r2SCAN meta-GGA run on germanium monosulfide, two-dimensional crystal finished: electron affinity = 3.2 eV
rev-vdW-DF2 run on matlockite-type PbFBr, two-dimensional crystal, 2-layer finished: electron affinity = 4.5 eV
DFT (PBE) run on antifluorite lithium sulfide (No. 225), (111)-oriented surface, 13.2 Å thick finished: electron affinity = 1.1 eV
HSE06 hybrid DFT run on wurtzite InP (P63mc), (10-10) surface, 14.4 Å film finished: electron affinity = 3.8 eV [measured: InP (F-43m): electron affinity 4.38 eV (p-type)]